Calculated properties

bare Ru(0001), tetrakis(dimethylamido)hafnium adsorbed on a full inhibitor layer of hexanethiol (bound by HexSH → C6H13S* + ½ H2; 5.7 per nm²), less one molecule per cell,, 1.57 nm² cell
functional: r²SCAN+rVV10
shortest H···H distance between the molecule and an inhibitor: 2.17 Å
precursor Hf height above the top non-hydrogen atom of the undisturbed layer: 2.3 Å
q_Bader of the adsorbed molecule: 0.01 e